DFT results

Calculations on cubic SrVO3 (FM state) with LDA (remark: doubtful) yield a total magnetic moment per atom of 0.00 μB per atom.